| crystal | symmetry | system | theory | result |
|---|---|---|---|---|
| Pd$_4$Al$_3$Ge | R3 | Sn replacing Ge, substituted fraction x = 1/4 | PBEsol | substitution energy 0.16 eV |
| WSSe | P-3m1 | sheet, 4 layers | r2SCAN | VBM depth below vacuum 4.67 eV |